Calculated properties

InP (space group F-43m, no. 216), [111] tensile deformation with full transverse and shear relaxation | RPBE | true tensile stress σ at ε = 15% 9.29 GPa | true tensile stress σ at ε = 16.2% 9.16 GPa | true tensile stress σ at ε = 17.5% 8.83 GPa
M-phase (P21/c) ZrO2 (010) film with 6 layers of metal ions and vacuum on both sides, with 2 adsorbed HCl per face in a 27 Å² surface unit cell | r2SCAN+rVV10 (remark: not checked against measurements; sensitive to the arrangement of H; the k-mesh can miss a band edge) | average bulk-based EA of the two surfaces 4.38 eV
HCOOH over a complete fcc-hollow H adlayer on Ru(0001), undissociated, 0.99 molecules/nm² | rev-vdW-DF2 (remark: not checked against measurements) | adsorption energy (negative if bound) -0.23 eV
SF6 adsorbed on hydroxylated monoclinic HfO2(-111), with 2.3 terminal OH, 2.3 bridging OH and 2.3 H2O per nm², coverage 0.76 per nm², intact | HSE06-D3//r2SCAN+rVV10 (remark: not checked against measurements) | adsorption energy (negative if bound) -0.33 eV
perovskite-type SrTiO3/CaHfO3 superlattice with (110) interfaces, 1 and 1 cation planes in turn, stress-free, space group Ccc2, pseudocubic axes a ≤ b, single domain at 0 K and fixed strain | LDA (remark: the same calculation in r2SCAN+rVV10 missed its lab check; the cell is polar, so this may be a frozen ferroelectric's response; omits the quantum motion that keeps real SrTiO3 non-polar) | smallest eigenvalue of the static dielectric tensor 22.2 | intermediate principal static relative permittivity 38.5 | highest principal value of the static permittivity tensor 44.4
near-interfacial V_O in an amorphous HfO2/In3GaZn2O8 bilayer, both layers amorphous, 1.2 Å into the amorphous In3GaZn2O8 from interface 1, total charge +2, reaction: H in the O vacancy + H on a nearby anion → the vacancy + H2 | HISS (remark: one path at one site in one model; the H2 is bound to the site; the end is hardly a minimum; not checked against measurements) | reverse activation energy 0.04 eV | reaction energy 2.70 eV
Lu2Ir3Si5 (space group Ibam), r2SCAN structure, axes c < a < b | r2SCAN | areal ballistic conductance for transport normal to the (111) plane 0.273 ×10¹⁵ S/m²
Si, Al(Si)-O(i) complex, charge +1, atom: Si with 1 O at 1.81 Å and 3 Si at 2.33 to 2.48 Å, 1.8 Å from the defect | r2SCAN ΔSCF (remark: such values missed their lab check; one k-point can split like atoms by about 0.3 eV; the frozen core may make Si's shifts 10 to 20% too large) | Si 2p core-electron binding energy shift (ΔCEBE) relative to the pristine lattice 1.60 eV | initial-state contribution to the Si 2p core-level shift relative to the perfect crystal 1.52 eV | ΔEB(Si 2p) due to final-state effects (vs. the pristine host) 0.08 eV
tungstenite (S2W) (space group P63/mmc, no. 194), H(i) center, 2H polytype, at the measured lattice, charge -1, Cs symmetry, local vibrational mode: the 3rd highest of 4, a bend or wag of H across its bond to S | r2SCAN | H→D isotope shift of the defect's harmonic vibrational frequency -196.3 cm^-1 | ratio of harmonic wavenumbers before and after replacing the H atom in the defect with deuterium 1.386 | harmonic isotope shift for ³²S → ³⁴S at an S atom 1.48 Å from the defect's H -0.5 cm^-1
RhSi (space group Pnma, no. 62), interstitial B diffusion, parallel to [100], where diffusion is fastest | RPBE + harmonic transition-state theory on rescaled r2SCAN geometries and vibrations (remark: not checked against measurements) | log10 of the diffusion coefficient in m²/s at 100 °C -17.9 | log10 of the diffusion coefficient in m²/s at 400 °C -12.7 | log10 of the diffusion coefficient in m²/s at 800 °C -10.4 | effective activation energy of diffusivity, −kB d(ln D)/d(1/T), at 400 °C 0.85 eV | log10 D0 (D0 in m²/s, T = 400 °C) -6.4
amorphous In-Ga-Zn oxide (In:Ga:Zn = 4:1:1), O atom (bonded to 2 In and 1 Ga; 1.80 Å from the defect) at an O vacancy holding one H (charge -1; as H on metal; the missing O was bonded to 2 In and 2 Ga; nearest metals Ga at 1.8 Å, Ga at 2.2 Å, In at 2.3 Å, In at 2.3 Å and Ga at 3.4 Å) | LAK on r2SCAN geometries (remark: such values missed their lab check; a learned potential made the glass; the structure isn't a minimum in HSE06; it may ionize in a larger cell; metals trap two of the electrons, and in HSE06 such forms are almost never as stable as charge +1) | ¹⁷O quadrupole coupling C_Q (eQV_zz/h) 5.74 MHz
a-In-Ga-O (cation ratio In:Ga = 3:1), In atom (neighbours O at 2.17, 2.20, 2.24, 2.26, 2.27 and 2.33 Å; nearest metal Ga at 2.94 Å; 1.98 Å from the defect) at an O vacancy (charge +2; the missing O was bonded to 4 In; nearest metals In at 2.0 Å, In at 2.2 Å, In at 2.3 Å, In at 3.0 Å and Ga at 3.2 Å) | r2SCAN (remark: not checked against measurements; a learned potential made the glass; without the cell's charged background, about 0.2 eV higher per unit of positive charge; with the core hole its sign may differ) | initial-state indium 1s core-electron binding energy minus its mean value in the film without defects 0.92 eV | change in the atom's initial-state In 1s binding energy on introducing the defect 0.78 eV
amorphous In-Ga-Zn-O (In:Ga:Zn = 3:2:1), O atom (bonded to 2 Ga and 2 Zn at 1.90 to 2.05 Å), quenched sample no. 2, free of defects | r2SCAN with semicore states (remark: such values missed their lab check; a learned potential made the glass) | ¹⁷O quadrupole coupling C_Q (eQV_zz/h) 2.60 MHz
Al3Ru2 (space group I4/mmm, no. 139), off-stoichiometric, +0.2 at.% Ru | PBEsol + dilute-defect thermodynamics (remark: the same calculation in r2SCAN missed its lab check on diffusion in compounds; a lower path may exist; uses lower magnetic states in which it wasn't relaxed) | effective activation energy of diffusion perpendicular to the c axis at 300 °C, Ru interstitial mechanism, formation and migration included 5.28 eV
β-Si3N4(0001) with NH2 and NH coverages of 6.0 and 6.0 nm⁻², band of the scissor of NH2 bonded to Si (one mode per cell) at the reacting site before the step N-H* + SiH2I2 → N-SiH2I* + HI, computational cell 1.5 nm² in area | rev-vdW-DF2 (remark: not checked against measurements) | surface-normal component of the infrared intensity per cell 28 km/mol
aqueous half-reaction [MoF2(OH)2(H2O)2] + e⁻ ⇌ [MoF2(OH)2(H2O)2]⁻ | PBE0-D3(BJ)/SMD//B3LYP-D4 with no outer waters and a literature proton hydration energy (remark: the same calculation in ωB97M-V/SMD missed its lab check; the method's mean absolute error on like measurements is 0.38 V) | standard reduction potential on the SHE scale -0.94 V
W2C (space group P-31m), interstitial Ti | optB86b-vdW on r2SCAN geometries (remark: not checked against measurements) | heat of solution of Ti from bulk titanium 3.91 eV
amorphous In-Ga-Zn-O (In:Ga:Zn = 2:2:1), H atom (neighbours In at 1.89 Å (which has 5 O), In at 2.04 Å (5 O), In at 2.22 Å (5 O); nearest O at 2.53 and 2.60 Å) at interstitial H (charge -1; as H on metal; nearest metals In at 1.9 Å, In at 2.0 Å, In at 2.2 Å, Zn at 2.9 Å and Ga at 3.2 Å) | LAK on r2SCAN geometries (remark: such values missed their lab check, which had only other elements; a learned potential made the glass; usually not the lowest form at this charge) | ²H quadrupole coupling constant C_Q 0.032 MHz | electric field gradient asymmetry parameter 0.80
the reaction Rh(CH3CH(CH2)CH3)* → Rh* + CH3CH(CH2)CH3* on Al/Rh-terminated RhAl(110) | harmonic transition-state theory on RPBE//rev-vdW-DF2 | log10(kf/s⁻¹) at 200 °C 1.0 | log10(kf/s⁻¹) at 300 °C 3.0 | log10(kf/s⁻¹) at 400 °C 4.4 | log10 kb (s⁻¹ per site, unit coverages) at 300 °C 7.8
amorphous In-Ga-Zn oxide (In:Ga:Zn = 1:1:4), O atom (of a hydroxyl; neighbours Ga at 1.94 Å (which has 4 O), Zn at 2.06 Å (4 O), In at 2.57 Å (6 O); H at 0.970 Å; 0.97 Å from the defect) at interstitial H (charge -1; as a hydroxyl; nearest metals Ga at 2.5 Å, Zn at 2.7 Å, In at 2.8 Å, Ga at 3.4 Å and Zn at 3.6 Å) | LAK ΔSCF on r2SCAN geometries (remark: a learned potential made the glass; metals trap two of the electrons, and in HSE06 such forms are almost never as stable as charge +1; includes a lasting rearrangement of the glass; without the cell's charged background, about 0.2 eV higher per unit of positive charge) | O 1s XPS binding energy shift vs. the mean over O atoms in the defect-free film 2.43 eV
NiAl (space group Pm-3m), free-standing 1.86 nm thick (100) film, 13 atomic layers, both faces Al-terminated, 300 K, current along [011] | r2SCAN (remark: not checked against measurements) | width-normalised ballistic conductance for a chemical potential shift of -0.2 eV 24.4 G₀/nm | width-normalised ballistic conductance for a chemical potential shift of -0.1 eV 23.6 G₀/nm | width-normalised ballistic conductance for a chemical potential shift of +0.1 eV 24.4 G₀/nm | width-normalised ballistic conductance for a chemical potential shift of +0.2 eV 24.4 G₀/nm
dissociative electron ionisation of an isolated RuCl2(NH2) molecule giving neutral RuCl(NH2), Cl⁺ and 2 outgoing electrons | PBE0-D3(BJ)//ωB97X-D3(BJ) (remark: not checked against measurements) | thermochemical threshold at 0 K 16.09 eV
aqueous [Ru(HO2)2(OH)(H2O)3], octahedral, doublet, ligand bound by 2 O, protonated at O ×2; ligand, in any protonation state: peroxide | B3LYP-D4/C-PCM with no outer waters | highest harmonic vibrational frequency 3808 cm^-1
gas-phase dissociative electron attachment e⁻ + AlMe(OSiH3) → AlMe + SiH3O⁻ | CCSD(T)//ωB97X-D3(BJ) (remark: not checked against measurements) | thermochemical threshold at 0 K 1.03 eV